Calculations on a (0001)-oriented surface of NiRh$_3$ [P6$_3$/mmc, No. 194] with r2SCAN yield a work function of 5.02 eV. With PBEsol, we obtain for a (10$\bar{1}$)-oriented surface of NiRhSb$_6$ [C2/m, No. 12] (non-spin-polarized) a work function of 4.61 eV.